r2SCAN meta-GGA predicts that antipolar orthorhombic (Pbca) Hf0.5Zr0.5O2 with Al on 12.5% of the cation sites, Ce on 6.25% of the cation sites and compensating vacancies on 3.12% of the O sites (stress-free, one quasi-random Hf13Zr13Al4Ce2O62 cell) (remark: not checked against measurements) has a shortest axis of the pseudocubic unit cell of 5.029 Å, a length of the middle pseudocubic axis of 5.072 Å and a length of the longest pseudocubic cell edge of 5.215 Å.
DFT (PBEsol) gives Ba-doped monoclinic HfO₂ (P21/c) with Ba on 6.25% of cation sites and charge-compensating vacancies on 3.12% of O sites (zero stress, one Hf₃₀Ba₂O₆₂ special quasirandom structure (SQS)) (remark: not checked against measurements) a shortest axis of the pseudocubic unit cell of 5.142 Å, a length of the middle pseudocubic axis of 5.142 Å and a length of the longest pseudocubic cell edge of 5.361 Å.
DFT (PBEsol) gives monoclinic P21/c HfO₂ doped with 12.5% Sn on the cation sites (zero stress, one Hf₂₈Sn₄O₆₄ special quasirandom structure (SQS)) (remark: not checked against measurements) a shortest axis of the pseudocubic unit cell of 5.100 Å, a length of the middle pseudocubic axis of 5.166 Å and a length of the longest pseudocubic cell edge of 5.288 Å.
DFT (PBEsol) predicts that charge-compensated Al-doped tetragonal HfO₂ (P42/nmc) with Al on 6.25% of cation sites and vacancies on 1.56% of O sites (lattice-matched to the polar phase's (111) plane under 0% biaxial strain, own minimum-energy orientation, cation disorder from a single Hf₃₀Al₂O₆₃ SQS) (remark: not checked against measurements; the tetragonal cell is distorted, and is tetragonal only on average) has a shortest axis of the pseudocubic unit cell of 5.044 Å, a length of the middle pseudocubic axis of 5.049 Å and a length of the longest pseudocubic cell edge of 5.191 Å.
r2SCAN meta-GGA gives monoclinic (P21/c) ZrO2 with Ni on 3.12% of the cation sites and compensating vacancies on 1.56% of the O sites (stress-free, one quasi-random Zr31NiO63 cell) (remark: not checked against measurements) a shortest axis of the pseudocubic unit cell of 5.157 Å, a length of the middle pseudocubic axis of 5.208 Å and a length of the longest pseudocubic cell edge of 5.338 Å.
r2SCAN+rVV10 predicts that HfO₂ + 6.25 at.% Gd + 6.25 at.% Nb (cation basis), orthorhombic Pbca, antipolar (zero stress, one Hf₂₈Gd₂Nb₂O₆₄ special quasirandom structure (SQS)) (remark: not checked against measurements) has a shortest axis of the pseudocubic unit cell of 5.010 Å, a length of the middle pseudocubic axis of 5.065 Å and a length of the longest pseudocubic cell edge of 5.231 Å.
DFT-LDA predicts that charge-compensated Ba-doped tetragonal ZrO₂ (P42/nmc) with Ba on 6.25% of cation sites and vacancies on 3.12% of O sites (lattice-matched to the polar phase's (111) plane under -2% biaxial strain, own minimum-energy orientation, cation disorder from a single Zr₃₀Ba₂O₆₂ SQS) (remark: not checked against measurements; the tetragonal cell is distorted, and is tetragonal only on average) has a shortest axis of the pseudocubic unit cell of 5.047 Å, a length of the middle pseudocubic axis of 5.087 Å and a length of the longest pseudocubic cell edge of 5.105 Å.
r2SCAN meta-GGA gives Y,Sc-codoped m-HfO₂ (P21/c), 6.25% Y and 6.25% Sc per cation site, compensating V_O on 3.12% of O sites (zero stress, one Hf₂₈Y₂Sc₂O₆₂ special quasirandom structure (SQS)) (remark: not checked against measurements) a shortest axis of the pseudocubic unit cell of 5.152 Å, a length of the middle pseudocubic axis of 5.181 Å and a length of the longest pseudocubic cell edge of 5.305 Å.
r2SCAN+rVV10 gives tetragonal P42/nmc Hf₀.₅Zr₀.₅O₂ co-doped with Al on 3.12% of cation sites and F on 1.56% of anion sites (zero stress, one Zr₁₆Hf₁₅AlO₆₃F special quasirandom structure (SQS)) (remark: not checked against measurements) a shortest axis of the pseudocubic unit cell of 5.059 Å, a length of the middle pseudocubic axis of 5.061 Å and a length of the longest pseudocubic cell edge of 5.191 Å.
r2SCAN meta-GGA predicts that silicon-doped monoclinic ZrO₂, S.G. P21/c, 3.12% cation-site doping, 1.56% of O sites vacant and uncompensated (zero stress, one Zr₃₁SiO₆₃ special quasirandom structure (SQS)) (remark: not checked against measurements) has a shortest axis of the pseudocubic unit cell of 5.149 Å, a length of the middle pseudocubic axis of 5.184 Å and a length of the longest pseudocubic cell edge of 5.352 Å.
HSE06 hybrid DFT gives Al-doped monoclinic ZrO₂ (P21/c) with Al on 6.25% of cation sites and charge-compensating vacancies on 1.56% of O sites (zero stress, one Zr₃₀Al₂O₆₃ special quasirandom structure (SQS)) (remark: not checked against measurements) a shortest axis of the pseudocubic unit cell of 5.144 Å, a length of the middle pseudocubic axis of 5.159 Å and a length of the longest pseudocubic cell edge of 5.322 Å.
r2SCAN+rVV10 gives tetragonal (P42/nmc) Hf0.5Zr0.5O2 with Sc on 3.12% of the cation sites and Ta on 3.12% of the cation sites (stress-free, one quasi-random Hf15Zr15ScTaO64 cell) (remark: not checked against measurements) a shortest axis of the pseudocubic unit cell of 5.059 Å, a length of the middle pseudocubic axis of 5.060 Å and a length of the longest pseudocubic cell edge of 5.188 Å.